Compound  Space group  Functional  Formation energy per atom [eV per atom]
ordered Zr0.75Ti0.25Bi  No. 156  DFT-PBEsol  -0.28
Au2CuBi  No. 225  PET-MAD-S 1.6 (machine-learned potential)  0.24
AlTa3C4  No. 12  MACE-MPA-0 (machine-learned potential)  -0.38
KHCl2  No. 166  r2SCAN+rVV10  -1.43